Computed values

With SevenNet-0 (machine-learned potential), we obtain for LiSbTe2 (space group P-42_1m) (remark: doubtful: it relaxed to a cell whose proportions differ from the given one's by over 8%) a formation energy of -0.43 eV/atom.

With PBE+D3(BJ), we obtain for Ge2SeS3 (space group Cm) a formation energy of -0.33 eV/atom.

Calculations on alpha-PbF2 with DFT (LDA) (remark: doubtful: it includes the strain energy of another functional's geometry) yield a formation energy of -2.52 eV/atom. Measurements on it find a formation enthalpy of -664 kJ/mol (orthorhombic).

With HSEsol, we obtain for an ultrathin sheet of Bi3SbSeTe5 (space group Cm) (1 layer thick) (remark: doubtful) an electron affinity of 4.61 eV.

With PET-OMat-S+D3(BJ) (machine-learned potential), we obtain for CuAg2TeS3Cl (space group Cm) a shear modulus (Hill average) of 9.91 GPa, a Young's modulus (Hill average) of 27.73 GPa, a highest zone-centre vibration of the computed cell of 353.6 cm⁻¹, an energy of mixing from Cu3TeS3Cl and Ag3TeS3Cl in the R3m structure of -5.049 meV/atom, a Poisson's ratio (Hill average) of 0.399 and a longitudinal speed of sound in a polycrystal of 3.438 km/s.

Calculations on a Ta_{Mo} center (site 2 of 2) in W3Mo2C2P3 (space group P3m1) (doped with 25% tantalum) with DFT-PBEsol yield a density of states within about 0.4 eV of the Fermi level of 0.342 states/eV per atom.

Calculations on alpha-Ge(001) (H-terminated 5.8 Å slab) with DFT-HSE06 yield an electron affinity of 3.04 eV.

With DFT-PBE, we obtain for a Va_{O}⁰ center (site 3 of 3) in K2NaNb3O9 (space group P3m1) (30 atoms/cell) (remark: doubtful) a net spin moment of the cell of 0.241 μB and a largest spin moment on one atom of 0.039 μB.

With MACE-MPA-0 (machine-learned potential), we obtain for AgSnTeSe(11-20) (space group R3m) (6.3 Å slab) a surface energy of 0.30 J/m2.

With DFT-PBEsol, we obtain for a Fe_{Zn} center (site 3 of 3) in Mg2Zn3O5 (space group Cm) (1 out of 9) (remark: doubtful: the moment doesn't fit the electron count, so bands are partly filled on this k-mesh) a theoretical widest gap near the Fermi level of 0.831 eV and a theoretical gap between filled and empty levels of 0.000 eV. In the lab, Zn0.6Mg0.4O (alloy, wurtzite, P63mc) shows an optical gap of 4.35 eV (film, 298 K, direct-gap plot, excitonic edge, barrier layer, optical transmittance).

Calculations on Cs3Rb2Ca2As3 (space group Imm2) with PET-MAD-S 1.6+D3(BJ) (machine-learned potential) yield a bulk modulus of 21 GPa.

Calculations on a Va_{Te}⁰ center (next to 2 In and 1 Sb) in InSb3Se3Te3 (space group P1) (30 atoms/cell) with PBE+D3 yield a theoretical widest gap near the Fermi level of 0.201 eV and a theoretical gap between filled and empty levels of 0.201 eV.

Calculations on a Va_{O}⁰ center (site 6 of 8) in NaV3O8 (space group P2_1/m) (48-atom cell, chemical potentials of the pure elements) with DFT-r2SCAN (remark: doubtful: it includes the strain energy of another functional's geometry) yield a formation energy of 2.79 eV.

With rSCAN, we obtain for SnSi2N4 (space group P2_1/m) a hole mass (harmonic mean over directions) of 1.290 m_e.

With DFT-r2SCAN, we obtain for CuAu-ordered AlInAs2 (space group P-4m2) (remark: doubtful: it includes the strain energy of another functional's geometry) an energy of mixing from InAs and AlAs in the F-43m structure of 13.04 meV/atom.

Calculations on a C_{N} center (site 1 of 4) in CrMoN2 (space group P3m1) (doped with 25% carbon) with DFT-PBE (remark: doubtful) yield a density of states within about 0.4 eV of the Fermi level of 0.495 states/eV per atom.